DFT results

Task: estimate the ωB97X-D3(BJ) result for gaseous Mg(CF3)Cl⁺ (doublet, cation of: chloro(trifluoromethyl)magnesium).
Answer: Hirshfeld atomic charge of Mg 0.96 e, Hirshfeld charge on the CF₃ group 0.28 e, Hirshfeld atomic charge of Cl -0.24 e, integrated spin density on the Mg atom (Hirshfeld partitioning) 0.14, Hirshfeld ρ_spin(CF3) 0.83 and integrated spin density on the Cl atom (Hirshfeld partitioning) 0.02

Q: What does ωB97X-D3(BJ) give for gaseous MgH(OEt)⁻ (doublet, anion of: ethoxohydridomagnesium)?
A: The Hirshfeld atomic charge of Mg is -0.09 e, the Hirshfeld charge of the lone H atom attached to the central Mg atom is -0.32 e, the Hirshfeld charge of the OEt ligand is -0.59 e, the integrated spin density on the Mg atom (Hirshfeld partitioning) is 0.83, the Hirshfeld spin density on the terminal H of the central Mg atom is 0.07 and the Hirshfeld (stockholder) spin population on the OCH₂CH₃ ligand is 0.10.

Task: estimate the ωB97X-D3(BJ) result for gaseous MgF(OH)⁻ (doublet, anion of: fluoro(hydroxo)magnesium).
Answer: Hirshfeld atomic charge of Mg -0.01 e, Hirshfeld atomic charge of F -0.50 e, charge on the hydroxy group from Hirshfeld population analysis -0.49 e, integrated spin density on the Mg atom (Hirshfeld partitioning) 0.90, integrated spin density on the F atom (Hirshfeld partitioning) 0.03 and integrated spin density on the OH ligand (Hirshfeld partitioning) 0.07

Q: What does ωB97X-D3(BJ) give for gaseous MgH(NMe2)⁻ (doublet, anion of: (dimethylamido)hydridomagnesium)?
A: The Hirshfeld atomic charge of Mg is -0.09 e, the Hirshfeld charge of the lone H atom attached to the central Mg atom is -0.32 e, the Hirshfeld charge of the dimethylamido group is -0.60 e, the integrated spin density on the Mg atom (Hirshfeld partitioning) is 0.83, the Hirshfeld spin density on the terminal H of the central Mg atom is 0.06 and the NMe2 Hirshfeld spin population is 0.11.

Q: What does ωB97X-D3(BJ) give for gaseous MgCl(NHtBu)⁺ (doublet, cation of: (tert-butylamido)chloromagnesium)?
A: The Hirshfeld atomic charge of Mg is 0.75 e, the Hirshfeld atomic charge of Cl is -0.30 e, the Hirshfeld charge on the tert-butylamido ligand is 0.55 e, the integrated spin density on the Mg atom (Hirshfeld partitioning) is 0.04, the integrated spin density on the Cl atom (Hirshfeld partitioning) is 0.00 and the Hirshfeld spin population on the tert-butylamido ligand is 0.96.

Task: estimate the ωB97X-D3(BJ) result for gaseous MgEt(OH) (name: ethyl(hydroxo)magnesium).
Answer: Hirshfeld atomic charge of Mg 0.70 e, Hirshfeld charge on the ethyl group -0.30 e and charge on the hydroxy group from Hirshfeld population analysis -0.40 e

Q: What does ωB97X-D3(BJ) give for gaseous Mg(NEt2)(OH)⁺ (doublet, cation of: (diethylamido)(hydroxo)magnesium)?
A: The Hirshfeld atomic charge of Mg is 0.78 e, the sum of Hirshfeld atomic charges over the diethylamido ligand is 0.56 e, the charge on the hydroxy group from Hirshfeld population analysis is -0.35 e, the integrated spin density on the Mg atom (Hirshfeld partitioning) is 0.03, the Hirshfeld spin population ρs(NEt₂) is 0.96 and the integrated spin density on the OH ligand (Hirshfeld partitioning) is 0.00.

Task: estimate the ωB97X-D3(BJ) result for gaseous MgEt2⁻ (doublet, anion of: diethylmagnesium).
Answer: Hirshfeld atomic charge of Mg 0.01 e, least positive Hirshfeld charge on one ethyl ligand -0.51 e, most positive Hirshfeld charge on one ethyl ligand -0.49 e, integrated spin density on the Mg atom (Hirshfeld partitioning) 0.79, lowest Hirshfeld spin population on one ethyl ligand 0.09 and highest Hirshfeld spin population on one ethyl ligand 0.12

Task: estimate the ωB97X-D3(BJ) result for gaseous MgCp2 (name: bis(cyclopentadienyl)magnesium).
Answer: Hirshfeld atomic charge of Mg 0.49 e and Hirshfeld fragment charge of each Cp -0.24 e